Computed values

* tetragonal YNi<sub>4</sub>Sn<sub>6</sub>(001) slab in #121, 4.6 Å thick layer: GGA-PBEsol work function 4.36 eV
* hexagonal Ti<sub>6</sub>CuTe<sub>2</sub> in #189: HSE06 density of states within about 0.2 eV of the Fermi level 0.381 states/eV per atom
* tetragonal Nb<sub>6</sub>NiCu in #139: HISS density of states within about 0.2 eV of the Fermi level 0.719 states/eV per atom
* trigonal ordered PtSe<sub>1.8</sub>Te<sub>0.2</sub> in #156, neutral V<sub>Se</sub> (site 6 of 9), periodic cell with 60 atoms: HSE06+D3(BJ) density of states within about 0.4 eV of the Fermi level 0.163 states/eV per atom
* tetragonal VCo<sub>4</sub>Al<sub>5</sub>(101) slab in #123, 11.0 Å thick layer: GGA-PBEsol surface energy 2.89 J/m²
* tetragonal SnZn<sub>2</sub>Sb<sub>2</sub>(100) slab in #108, 12.5 Å thick layer: BLYP density of states within about 0.2 eV of the Fermi level 0.333 states/eV per atom
* LaPt2Zn2 in P2/m, Ag substituting for Zn, 1 in 12: r²SCAN density of states within about 0.4 eV of the Fermi level 0.444 states/eV per atom
* monoclinic RhCu<sub>2</sub>Zn<sub>5</sub> in #12: HSE06 density of states within about 0.4 eV of the Fermi level 0.229 states/eV per atom
* Sn2SSe3 in P-1, sheet, 1 layer: optB88-vdW electron affinity 5.37 eV
* monoclinic ordered Mg<sub>0.75</sub>Zn<sub>0.25</sub>O in #15, Cu<sub>Zn</sub>, 1 in every 4 substituted: mBEEF net spin moment of the cell 1 μB, largest spin moment on one atom 0.690 μB
* tetragonal Mg<sub>3</sub>Sc<sub>2</sub>Ru in #123: r²SCAN lattice constant a 3.245 Å, lattice constant c 11.91 Å
* trigonal Mg<sub>3</sub>IrCu<sub>2</sub> in #164, neutral V<sub>Mg</sub> (next to 7 Cu, 1 Ir and 6 Mg), periodic cell with 48 atoms: rev-vdW-DF2 density of states within about 0.4 eV of the Fermi level 0.325 states/eV per atom